Task: estimate the r2SCAN+rVV10 result for HCl adsorbed on the clean m-WO₃(001) surface (molecularly adsorbed at 0.92 per nm²).
Answer: net Bader charge of the adsorbate 0.04 e and VL shift upon adsorption -0.09 eV

Task: estimate the r2SCAN+rVV10 result for the reaction MoCl5 → MoCl4* + Cl* (dissociative adsorption) on clean buckled-dimer Si(100)-p(2×2) (1.18 nm² slab cell) (remark: not checked against measurements; an electron probably moves on adsorption; the surface has already gained unpaired spins).
Answer: reactant adsorption energy (negative if bound) -4.56 eV

Q: What does B2GP-PLYP-D3(BJ)//ωB97X-D3(BJ) give for gaseous Bi(OtBu) (name: (tert-butoxo)bismuth) (remark: not checked against measurements)?
A: The vertical IP is 7.24 eV, the adiabatic ionisation energy is 7.21 eV, the EA_vert is 0.97 eV, the EA_ad is 1.19 eV and the VDE (anion) is 1.19 eV.

Q: What does transition-state theory on RPBE//r2SCAN+rVV10 give for the reaction NH3 → NH2* + H* (dissociative adsorption) on 0.25 ML O(hcp)/Ru(0001) in the (2×2) phase (1.01 nm² slab cell) (remark: r2SCAN+rVV10 missed its lab check on barriers)?
A: The log10 of the reaction rate per free site in s⁻¹ from the gas at 1 Torr and 400 °C is -2.0, the common logarithm of the rate constant in s⁻¹ for the adsorbed reactant to cross the barrier at 100 °C is -5.9, the common logarithm of the rate constant in s⁻¹ for the adsorbed reactant to cross the barrier at 200 °C is -1.7, the common logarithm of the rate constant in s⁻¹ for the adsorbed reactant to cross the barrier at 300 °C is 1.0 and the common logarithm of the rate constant in s⁻¹ for the adsorbed reactant to cross the barrier at 400 °C is 2.9.